Calculated properties

1. gaseous ZnCl(dmp), name: chloro(3-dimethylaminopropyl)zinc: binary-encounter-Bethe (BEB) theory on G0W0 levels//ωB97X-D3(BJ) (remark: not checked against measurements) total ionisation cross section σ_ion for 10 eV electrons 0.142 Å², total ionisation cross section σ_ion for 12 eV electrons 0.950 Å², total ionisation cross section σ_ion for 15 eV electrons 3.28 Å², total ionisation cross section σ_ion for 20 eV electrons 7.96 Å², total ionisation cross section σ_ion for 30 eV electrons 14.9 Å², total ionisation cross section σ_ion for 50 eV electrons 20.9 Å²
2. gaseous Ge(SH)2, name: bis(sulfanyl)germanium: binary-encounter-Bethe (BEB) theory on G0W0 levels//ωB97X-D3(BJ) (remark: not checked against measurements) total ionisation cross section σ_ion for 10 eV electrons 0.200 Å², total ionisation cross section σ_ion for 12 eV electrons 1.30 Å², total ionisation cross section σ_ion for 15 eV electrons 3.42 Å², total ionisation cross section σ_ion for 20 eV electrons 6.63 Å², total ionisation cross section σ_ion for 30 eV electrons 10.4 Å², total ionisation cross section σ_ion for 50 eV electrons 12.6 Å²
3. gaseous PCl4, name: phosphorus tetrachloride: binary-encounter-Bethe (BEB) theory on G0W0 levels//ωB97X-D3(BJ) (remark: not checked against measurements) total ionisation cross section σ_ion for 10 eV electrons 0.0984 Å², total ionisation cross section σ_ion for 12 eV electrons 0.345 Å², total ionisation cross section σ_ion for 15 eV electrons 2.35 Å², total ionisation cross section σ_ion for 20 eV electrons 6.45 Å², total ionisation cross section σ_ion for 30 eV electrons 12.0 Å², total ionisation cross section σ_ion for 50 eV electrons 16.2 Å²
4. gaseous SnMeF2, name: difluoro(methyl)tin: binary-encounter-Bethe (BEB) theory on G0W0 levels//ωB97X-D3(BJ) (remark: not checked against measurements) total ionisation cross section σ_ion for 10 eV electrons 0.0295 Å², total ionisation cross section σ_ion for 12 eV electrons 0.185 Å², total ionisation cross section σ_ion for 15 eV electrons 0.687 Å², total ionisation cross section σ_ion for 20 eV electrons 2.57 Å², total ionisation cross section σ_ion for 30 eV electrons 5.44 Å², total ionisation cross section σ_ion for 50 eV electrons 8.02 Å²
5. gaseous GeCl3(Me-amd), name: trichloro(N,N'-dimethylacetamidinato)germane: binary-encounter-Bethe (BEB) theory on G0W0 levels//ωB97X-D3(BJ) (remark: not checked against measurements) total ionisation cross section σ_ion for 10 eV electrons 0.108 Å², total ionisation cross section σ_ion for 12 eV electrons 1.01 Å², total ionisation cross section σ_ion for 15 eV electrons 4.25 Å², total ionisation cross section σ_ion for 20 eV electrons 10.8 Å², total ionisation cross section σ_ion for 30 eV electrons 20.0 Å², total ionisation cross section σ_ion for 50 eV electrons 27.4 Å²
6. gaseous CoS2, name: cobalt disulfide: binary-encounter-Bethe (BEB) theory on Hartree-Fock orbitals with an ωB97M-V threshold (remark: not checked against measurements; a ground state's spin is unsure) total ionisation cross section σ_ion for 10 eV electrons 0.0874 Å², total ionisation cross section σ_ion for 12 eV electrons 0.778 Å²
7. gaseous GaCpCl2, name: dichloro(cyclopentadienyl)gallium: binary-encounter-Bethe (BEB) theory on G0W0 levels//ωB97X-D3(BJ) (remark: not checked against measurements) total ionisation cross section σ_ion for 10 eV electrons 0.174 Å², total ionisation cross section σ_ion for 12 eV electrons 0.915 Å², total ionisation cross section σ_ion for 15 eV electrons 3.45 Å², total ionisation cross section σ_ion for 20 eV electrons 8.23 Å², total ionisation cross section σ_ion for 30 eV electrons 14.8 Å², total ionisation cross section σ_ion for 50 eV electrons 20.1 Å²
8. gaseous SiMe(OEt), name: ethoxo(methyl)silicon: binary-encounter-Bethe (BEB) theory on G0W0 levels//ωB97X-D3(BJ) (remark: not checked against measurements) total ionisation cross section σ_ion for 10 eV electrons 0.375 Å², total ionisation cross section σ_ion for 12 eV electrons 0.913 Å², total ionisation cross section σ_ion for 15 eV electrons 2.33 Å², total ionisation cross section σ_ion for 20 eV electrons 5.57 Å², total ionisation cross section σ_ion for 30 eV electrons 10.2 Å², total ionisation cross section σ_ion for 50 eV electrons 13.7 Å²